Simulation summary

r²SCAN predicts that IrSi$_{3}$As$_{2}$ (space group P1, #1) (remark: signs depend on the cell's orientation) has an ionic contribution to the electro-optic coefficient r$_{33}$ of 0.42 pm/V, an ionic contribution to the electro-optic coefficient r$_{31}$ of 0.21 pm/V, an ionic contribution to the electro-optic coefficient r$_{53}$ of 0.05 pm/V, an ionic contribution to the electro-optic coefficient r$_{21}$ of 0.29 pm/V, an ionic contribution to the electro-optic coefficient r$_{11}$ of 0.20 pm/V and an ionic contribution to the electro-optic coefficient r$_{23}$ of 0.23 pm/V.
r2SCAN+U gives Ca$_{2}$Mo$_{3}$O$_{8}$ (space group P6$_{3}$mc, #186) (600 K) a third-order force as a percentage of the second-order force for classical thermal displacements of 23, a Γ$_{4ph}$ as a percentage of Γ$_{total}$ for heat-carrying phonons of 11 and a percentage contribution of tunneling to thermal conductivity of 19.
HSE06 gives BaGa$_{2}$SiSe$_{6}$ (space group P1, #1) an ε$_{inf}$ of 6.06, an index of refraction of 2.46, a birefringence δ of 0.086, a below-bandgap Fresnel reflectance of 0.178 and an electronic polarisability of 39.2 Å³ per formula unit.
r²SCAN predicts that Ba$_{2}$NdAlO$_{5}$ (space group P2$_{1}$, #4) (300 K) has an intragrain lattice thermal conductivity along a for a grain size of 100 nm of 0.91 W/(m K), a phonon thermal conductivity in the b direction inside one 100 nm grain of 1.0 W/(m K) and a c-axis lattice thermal conductivity of a single 100 nm grain of 0.87 W/(m K).